Calculated properties

Within HSE06, Cl on N's site in a stack of amorphous HfO2 between TiN(001) electrodes with 5.2 more O per nm² (in the electrode's outer plane at interface 1, at a site bonded to 1 Hf + 5 Ti, 8.6×10¹³ per cm²) (remark: one site in one model; includes another atom's leaving its site; another form of the defect shifts it differently; only its sign was checked against measurements) is found to have a ΔSBH for electrons (positive = increase in effective work function) of -0.36 eV.

Cl on O's site in a stack of amorphous HfO2 between TaN(001) electrodes with 4.8 more O per nm² (2.0 Å from the electrode's outer plane at interface 1, at a site bonded to 2 Hf + 1 Ta, 8.0×10¹³ per cm²) was studied in r2SCAN (remark: one site in one model; includes a wider rearrangement of the stack; only its sign was checked against measurements), where its ΔSBH for electrons (positive = increase in effective work function) equals -0.18 eV.